Calculated properties

Al4Sb3As [P-43m], Bi on Sb's site, an ordered alloy, in the growth that favours it most, with chemical potentials relative to the elements of 0 eV for Bi and -0.48 eV for Sb | r2SCAN+rVV10 with HSE06 band edges (remark: not checked against measurements) | E_f(q = 0, E_F = E_VBM): 0.12 eV | formation energy ΔE_f with the Fermi level at the center of the bandgap: 0.12 eV
the reaction Ru(C2H5)Cp(CO)2* + H* → Ru(C2H5)(CO)2* + CpH* on Ru(10-15) precovered with 11.8 H per nm², 1.69 nm² cell | optB88-vdW//rev-vdW-DF2 (remark: the same calculation in rev-vdW-DF2 missed its lab check on clean surfaces' barriers; only an estimate, as no saddle converged) | activation barrier with respect to the separately adsorbed reactants: 2.60 eV
hydrogen-passivated (2×1) reconstruction of the germanium (001) surface, outside the reaction site, reaction PHC(CH3)3* → PH2* + CH2C(CH3)2(g) (β-hydride elimination; the group's β H atom goes to the P atom that bore the alkyl) at the two atoms of one dimer (Ge-PHC(CH3)3 and Ge-H), A = 2.56 nm² per surface cell | r2SCAN+rVV10 (remark: not checked against measurements) | net reaction energy to the desorbed, separated products: 1.24 eV | ΔE_rxn (adsorbed products, before desorption): 1.05 eV | desorption energy E_des (gaseous product): 0.20 eV
h-BN [P6₃/mmc, no. 194], N_B–Al_B, at the measured lattice, charge -1, spin 1/2, about C1 symmetry, nucleus: N with 3 B at 1.43 to 1.48 Å, 1.48 Å from the atom with the most spin, the higher in isotropic coupling's size of 2 such | r2SCAN on HSE06 geometries (remark: this charge is never the stable one; a lower, rearranged state exists; in a test radical the isotropic part was over 25% off the all-electron value) | ¹⁴N Fermi contact hyperfine constant: 12.5 MHz | ¹⁴N dipolar HFCC A_dip (A∥ = A_iso + 2A_dip): 2.27 MHz
a 6-atom Zn cluster on hydroxylated α-Al2O3(0001), with 15.3 bridging OH per nm², lowest form found, unreacted with the surface | r2SCAN+rVV10 (remark: this method missed its lab check) | energy gain per atom on clustering of isolated adatoms (positive if clustering is favourable): 0.35 eV | dissociation energy for loss of one atom as an isolated adatom: 0.45 eV | E/atom above the bulk metal: 1.07 eV | E_bind per atom, free-atom reference (positive = stable): 0.62 eV | reaction energy for dissociation into adsorbed fragments of 4 and 2 atoms: 0.78 eV | reaction energy for dissociation into adsorbed fragments of 3 and 3 atoms: 1.14 eV
a-InZnO (In:Zn = 1:1), In atom (with a share of the trapped electrons; neighbours O at 2.16, 2.18, 2.23, 2.24 and 2.25 Å; nearest metal Zn at 2.92 Å; 1.94 Å from the defect) at an O vacancy with one H 3.4 Å away (charge -1; as H on metal; the missing O was bonded to 3 In and 1 Zn; the metals nearest to the vacant site are Zn at 1.6 Å, In at 1.9 Å, In at 1.9 Å, In at 2.8 Å and In at 3.4 Å) | r2SCAN meta-GGA (remark: not checked against measurements; a learned potential made the glass; it may ionize in a larger cell; metals trap two of the electrons, and in HSE06 such forms are almost never as stable as charge +1; without the cell's charged background, about 0.2 eV higher per unit of positive charge; with the core hole its sign may differ) | initial-state indium 1s core-electron binding energy minus its mean value in the film without defects: 0.01 eV | initial-state indium 1s core-electron binding energy minus that of the same atom without the defect: 0.39 eV
Ta₂C [P-3m1, no. 164], diffusion of interstitial Sn | r2SCAN meta-GGA (remark: not checked against measurements) | migration barrier within the (001) plane: 3.07 eV | upper bound on the barrier to 3D long-range migration, E_m: 3.90 eV | dissolution energy of Sn at the rate-limiting saddle point (reference: bulk tin): 12.16 eV
RuSi [Pm-3m, no. 221], Na_Ru | optB86b-vdW on r2SCAN geometries (remark: not checked against measurements) | Na impurity formation energy, referenced to bulk Na and bulk Ru: 3.84 eV
amorphous oxide with a metal composition of In:Ga:Zn = 1:1:4, O atom (bonded to 1 In, 1 Ga and 2 Zn; 3.19 Å from the defect) at interstitial H (charge +1; as a hydroxyl; nearest metals Zn at 2.4 Å, Zn at 2.5 Å, Zn at 2.5 Å, Zn at 2.7 Å and In at 3.2 Å) | r2SCAN meta-GGA (remark: not checked against measurements; a learned potential made the glass; without the cell's charged background, about 0.2 eV higher per unit of positive charge; with the core hole its sign may differ) | initial-state oxygen 1s core-electron binding energy minus its mean value in the film without defects: 0.33 eV | initial-state oxygen 1s core-electron binding energy minus that of the same atom without the defect: 0.13 eV
loss of the (CH₃)₃CN ligand from W((CH₃)₃CN)* to the W(110) surface, leaving W* | rev-vdW-DF2 | r(W···C) of the scissile bond in the transition structure: 3.68 Å | magnitude of the imaginary frequency at the transition state in the rigid-slab approximation: 60 cm^-1 | ZPE correction to the forward barrier: 0.00 eV
the reaction Si3H8* → SiH3SiH2* + SiH3* on Si-terminated CoSi2(111) precovered with 9.0 Cl per nm², 1.12 nm² cell | r2SCAN+rVV10//rev-vdW-DF2 (remark: the same calculation in rev-vdW-DF2 missed its lab check on clean surfaces' barriers; the layer rearranges into a higher form than its reference, and a lower one may exist; an adsorbed state may be short-lived; the surface itself rearranges; may include a further rebuilding of the surface; only an estimate, as no saddle converged) | E_a,rev (from separately adsorbed products): 2.21 eV
O_i near the Al₂O₃/GaAs(001) interface with Ga termination, 8.1 Å into the GaAs from interface 2, the lower cation-terminated (001) face of GaAs against Al2O3, bonded to 1 As + 1 Ga at charge 0, bonded to 4 Ga at charge -2 | HISS (remark: one site in one model; the same calculation in HSE06 missed its lab check) | effective U for charge state -1: -2.38 eV
cubic Y₂O₃, Zr_Y–Al_Y, charge 0, spin 1/2, on the Y site with 6 O at a mean 2.28 Å and the Y site with 6 O at a mean 2.28 Å, about C1 symmetry, nucleus: Al with 4 O at 1.82 to 1.86 Å, part of the defect, 3.26 Å from the atom with the most spin | r2SCAN on HSE06 geometries | aluminum-27 nuclear quadrupole coupling eQV_zz/h: -10.0 MHz | Voronoi spin population of the atom: 0.009 electrons
the reaction Ru(chd)(CO)3* → Ru(cyclo[CH2CHCHCHCHCH])(CO)3* + H* on Al-terminated RuAl(100) precovered with 14.9 Al per nm², 1.61 nm² cell, chd: 1,3-cyclohexadiene | harmonic transition-state theory on optB88-vdW//rev-vdW-DF2 (remark: the same calculation in rev-vdW-DF2 missed its lab check on clean surfaces' barriers; the layer is metastable; may be too fast, as any rise to the separated fragments isn't counted) | log10 of the reactive sticking probability at 300 °C: -7.9
OH⁻-induced splitting of the Si–N bond of the water-solvated silicon nitride cluster SiF₃-NHSiF₃, 3 extra explicit H2O, [etchant] = 1 M, associative pathway | r2SCAN-D4/SMD//B3LYP-D4 (remark: this method missed its lab check; the change with temperature is unreliable; ωB97M-V's Si-N barriers are far below those from measured etch rates) | log10 of the per-bond transition state theory rate in s⁻¹ at 80 °C in 1 M etchant: 1.9
clean NiSi(010) slab (Miller indices referred to the Pnma cell with b shortest), I atom (bonded to Hf, and to Ni and Si of the surface) of intact adsorbed HfI4, θ = 0.89 nm⁻² | RPBE ΔSCF on r2SCAN+rVV10 geometries (remark: its lab check passed, but had no case like this; the thin slab distorts; the surface is metastable, as it has a lower form; partly dissociated, with a bond stretched by over 18%; at best metastable, as a reacted form is lower) | I 3d5/2 binding energy (referenced to the Fermi level, calibrated to one measured line): 619.34 eV
substitutional N on an O site with added H near the amorphous Al₂O₃/amorphous InGa₃Zn₂O₈ interface, in the amorphous InGa₃Zn₂O₈, 0.2 Å away from interface 1 | HSE06 hybrid DFT (remark: one site in one model; not checked against measurements) | binding energy with respect to atomic H (positive = exothermic binding), q = 0 → 0: 4.56 eV | hydrogen binding energy (positive when bound, relative to the free atom) for E_F at the bottom of the conduction band of amorphous InGa₃Zn₂O₈: 4.14 eV
clean wurtzite ZnO(10-10), ordered monolayer of the carboxylic acid C3H6O2 (R-COOH → RCOO* + H*, R = ethyl, H* on a surface anion), 2-molecule cell, 3.98 molecules/nm² | rev-vdW-DF2 | ⟨N_bonds⟩ (molecule–surface): 1.5 per molecule | average O(molecule)–Zn(surface) bond distance: 1.98 Å
InGaZnO₄:Br (R3m, 2.78% substitution on the O site, [Br] = 1.4×10²¹ cm⁻³), layered crystal, Ga and Zn never sharing a layer, neutral dopant supercell, m site bonded to 1 Ga and 3 Zn, cell not relaxed after doping (undoped r2SCAN lattice), no spin-orbit | r2SCAN meta-GGA (remark: not checked against measurements) | number of free electrons donated by each dopant atom: 1
VN [P-6m2, no. 187], Zn diffusing by the vacancy mechanism, N-substitutional, in a pair with V_N, rich limits at Δμ_i = 0 or zero vacancy formation energy, whichever is reached first, without other compounds | optB86b-vdW on r2SCAN geometries (remark: the same calculation in r2SCAN missed its lab check; an upper bound; a structure wasn't relaxed in its final electronic state; diffusion in real samples may be far faster) | activation energy of diffusion with equilibrium vacancies, V-rich: 3.51 eV | activation energy of diffusion with equilibrium vacancies, N-rich: 6.25 eV
the reaction HCOOH* → CHOH* + O* on Ir(111) precovered with 3.1 acac per nm², 1.61 nm² cell, acac: acetylacetonate | rev-vdW-DF2 (remark: this method missed its lab check on clean surfaces' barriers; the layer rearranges into a lower form than its reference; the layer has a lower arrangement that the search missed; counts from the reactant's rearranged layer; the top may be too high, as its layer is in a higher form than the reactant's; the search may have missed a lower arrangement of the layer) | intrinsic activation energy of the surface step, from the adsorbed reactant: 1.77 eV | E_a,rev (from separately adsorbed products): 0.58 eV
β-Si₃N₄(0001) (NH₂: 6.0 nm⁻², NH: 6.0 nm⁻²), etch step (*N)2SiF2 + CHF3(g) → (*N)SiF3 + *N(CHF2) (CHF3 breaking the Si-N back bond; once the site has reacted with 1 HF; the site also has a dative bond to *NH2), simulation cell of 1.50 nm² | transition-state theory on rev-vdW-DF2//r2SCAN+rVV10 (remark: r2SCAN+rVV10 missed its lab check on barriers) | log base 10 of the number of barrier crossings per second per open site from the gas at 25 °C and 1 Torr: -41.6 | log base 10 of the number of barrier crossings per second per open site from the gas at 250 °C and 1 Torr: -23.4 | log base 10 of the number of barrier crossings per second per open site from the gas at 600 °C and 1 Torr: -13.5 | common logarithm of the rate coefficient in s⁻¹ for crossing the barrier from the adsorbed state at 25 °C: -37.9 | common logarithm of the rate coefficient in s⁻¹ for crossing the barrier from the adsorbed state at 250 °C: -17.0 | common logarithm of the rate coefficient in s⁻¹ for crossing the barrier from the adsorbed state at 600 °C: -5.8
α-Ti [P63/mmc], Pd migration by the vacancy mechanism, path: the lowest for long-range travel within one plane, on Ti's site, paired with a vacancy of Ti | r2SCAN meta-GGA (remark: a rival form or path lies close; the same calculation in PBEsol missed its lab check) | lowest principal value of the elastic dipole difference, saddle point minus orientation-averaged ground state (positive = expansive): -2.8 eV | intermediate principal component of the activation elastic dipole, saddle point minus orientation-averaged ground state (positive if it expands the crystal): -1.4 eV | max. principal value of the migration dipole tensor, transition state minus orientational average of the ground state (> 0 for expansion): 4.0 eV
diamond (C), Ni_C, defect charge +2, concentration 1e20 cm⁻³, carrier-phonon scattering not included | HSE06 (partly with r2SCAN force constants) + T-matrix and Boltzmann transport (remark: the same calculation in r2SCAN missed its lab check on dopants that give free carriers; from a small supercell, whose images affect the defect strongly) | mean defect scattering rate of 4 THz phonons: 1.9 ns⁻¹ | mean defect scattering rate of 6 THz phonons: 97 ns⁻¹ | mean defect scattering rate of 8 THz phonons: 170 ns⁻¹ | mean defect scattering rate of 12 THz phonons: 43 ns⁻¹ | mean defect scattering rate of 16 THz phonons: 92 ns⁻¹ | mean defect scattering rate of 24 THz phonons: 120 ns⁻¹
wurtzite-type ZnO with beryllium substituted on 8.33% of the cation sites, film orientation (0001), -1% biaxial strain, single quasi-random Zn₄₄Be₄O₄₈ supercell, lowest unconstrained path located for switching 48 formula units | r2SCAN+rVV10 (remark: not checked against measurements) | ferroelectric switching barrier: 67.7 meV per formula unit
added nickel atom in sp²-hybridized amorphous BN, q = 0, average of the lowest-energy sites of the cells | r2SCAN meta-GGA (remark: this method missed its lab check; the glass is a bond-switching model) | shortest interatomic distance from Ni: 1.89 Å
gas-phase silylation Cu(iPr-amd) + Si2Cl6 → Cu(SiCl3) + SiCl3N(C(CH3)(NCH(CH3)2))(CH(CH3)2), iPr-amd: N,N'-diisopropylacetamidinate | transition-state theory with Eckart tunneling on PW6B95-D3(BJ)//ωB97X-D3(BJ) (remark: not checked against measurements; in ωB97M-V at 300 °C it's limited by collisions, so only an upper bound; overstated, as the saddle lies below the reactants; the pair may be trapped as a complex) | log10 k at 100 °C (high-pressure limit, k in cm³ molecule⁻¹ s⁻¹): -9.7 | log10 k at 200 °C (high-pressure limit, k in cm³ molecule⁻¹ s⁻¹): -9.6 | log10 k at 300 °C (high-pressure limit, k in cm³ molecule⁻¹ s⁻¹): -9.6 | log10 k at 400 °C (high-pressure limit, k in cm³ molecule⁻¹ s⁻¹): -9.6
HfSiO₄ [I4₁/amd, no. 141], N_O–F_O, charge -1, spin 1/2, about Cs symmetry, nucleus: Hf with 1 N at 2.08 Å, 6 O at 2.11 to 2.32 Å and 1 F at 2.29 Å, 3.37 Å from the atom with the most spin | DD-PBE0 on HSE06 geometries (remark: this charge is never the stable one; the isotropic part lacks core polarization) | isotropic hyperfine coupling constant of ¹⁷⁷Hf: 31.5 MHz | ¹⁷⁷Hf anisotropic hyperfine parameter b (A∥ = a + 2b): 1.59 MHz
amorphous oxide with a metal composition of In:Ga:Zn = 1:3:6, O atom (bonded to 1 In and 2 Ga; 2.63 Å from the defect) at interstitial H (charge -1; as a hydroxyl; nearest metals Zn at 2.3 Å, Zn at 2.5 Å, Ga at 2.6 Å, Ga at 2.6 Å and Zn at 2.7 Å) | r2SCAN meta-GGA (remark: not checked against measurements; a learned potential made the glass; it may ionize in a larger cell; metals trap two of the electrons, and in HSE06 such forms are almost never as stable as charge +1; without the cell's charged background, about 0.2 eV higher per unit of positive charge; with the core hole its sign may differ) | initial-state oxygen 1s core-electron binding energy minus its mean value in the film without defects: -0.09 eV | initial-state oxygen 1s core-electron binding energy minus that of the same atom without the defect: 0.02 eV
bare Rh(111) following chlorine adsorption, 12.1 × 10¹⁴ cm⁻² Cl added, removal of one surface atom as RhCl3(g), surface area of 0.75 nm² per cell | rev-vdW-DF2//r2SCAN+rVV10 (remark: not checked against measurements; a rebuilt layer, which a real surface needn't reach; an upper bound; r2SCAN+rVV10's magnetism here may be an artefact) | energy of removal at the most favourable site found, using surface ligands where any are needed: 2.68 eV
cubic ZnS:Cl (F-43m) with Cl_S on 1.56% of S sites, 4.0×10²⁰ cm⁻³, neutral dopants on a regular lattice, r2SCAN cell of the dopant-free crystal, SOC off | r2SCAN meta-GGA (remark: the same calculation in HSE06 missed its lab check) | calculated Δ(E_C − E_V) on doping for the host-like band edges: -0.031 eV
gaseous AlCl(OMe), name: chloro(methoxo)aluminium | binary-encounter-Bethe (BEB) theory on G0W0 levels//ωB97X-D3(BJ) (remark: not checked against measurements) | k_iz (Maxwellian, T_e = 2 eV): 3.3e-16 m³/s | k_iz (Maxwellian, T_e = 3 eV): 2.6e-15 m³/s | k_iz (Maxwellian, T_e = 5 eV): 1.6e-14 m³/s | k_iz (Maxwellian, T_e = 10 eV): 8.2e-14 m³/s